First-principles data

- hexagonal TiFeB (P-62m): PBE total magnetic moment per atom 0.00 μB per atom
- tetragonal MgZrAu2Sn2 (I-42d): PBE total magnetic moment per atom 0.00 μB per atom
- monoclinic La2SeI4 (C2/m): r2SCAN+rVV10 total magnetic moment per atom 0.00 μB per atom
- FeInO3 (R3m): r2SCAN+U+rVV10 total magnetic moment per atom 0.00 μB per atom
- tetragonal KCoO2 (P4/nmm): HSE06 total magnetic moment per atom 0.00 μB per atom
- orthorhombic GaCrVO4 (Imma): r2SCAN+U total magnetic moment per atom 0.00 μB per atom
- cubic KMn4NCl6 (F-43m): r2SCAN+U total magnetic moment per atom 0.00 μB per atom
- alpha-MoTe2: r2SCAN+rVV10 total magnetic moment per atom 0.00 μB per atom